Compound  Symmetry  System  Method  Result
HfSc3Zn2Al6  R3m  -  PET-OMAD-S (machine-learned potential)  modulus of rigidity (Hill average) 66.61 GPa; VRH Young's modulus 161.0 GPa; highest Gamma-point phonon wavenumber of the calculated cell 451.9 cm-1; excess enthalpy over a mechanical mixture of R-3m Sc2ZnAl3 and R-3m Hf2ZnAl3 8.294 meV per atom; VRH Poisson's ratio 0.209; polycrystalline P-wave velocity 6.074 km s⁻¹
tetragonal Zr2PtPdCu2In2  P-4m2, #115  neutral zirconium-on-platinum antisite defect (ZrPt), supercell size: 32 atoms, reference: pure elements  PBEsol  formation energy E_f 3.17 eV
A15 Nb3Si  Pm-3n  Mn substituting for Si, 25% Mn  mBEEF  density of states within about 0.4 eV of the Fermi energy 0.852 states/eV per atom
trigonal MnCo3Ga2  P-3m1, #164  neutral cobalt-on-gallium antisite defect (CoGa) (site 1 of 3), simulation box of 36 atoms  PBEsol  density of states within about 0.4 eV of the Fermi energy 0.740 states/eV per atom; degree of spin polarisation around EF 15.25 %; net spin magnetic moment per cell 30.98 μB; largest atomic spin magnetic moment 2.781 μB